Within r2SCAN meta-GGA, Sn on Si's site at the C core of the basal 90° Shockley partial in hexagonal SiC (silicon carbide) in P6_3mc (4H polytype, Burgers vector 1/3⟨1-100⟩, line along ⟨11-20⟩, glide plane (0001), core structure: glide set, with the single-period reconstruction, one defect per 12.3 Å of line) (remark: not checked against measurements) is found to have a transition level above the bulk valence band (0/-2, at the core) of 1.79 eV.

Within HSE06 on r2SCAN geometries, Ge on Ga's site at the As core of the 30° Shockley partial in cubic GaAs (gallium arsenide) in F-43m (Burgers vector 1/6⟨112⟩, line along ⟨110⟩, glide plane (111), core structure: glide set, with its core atoms paired along the line, one defect per 16.0 Å of line) (remark: not checked against measurements; includes the potential of a charged line, which depends on the cell) is found to have a transition level above the bulk valence band (+1/-1, at the core) of 0.69 eV.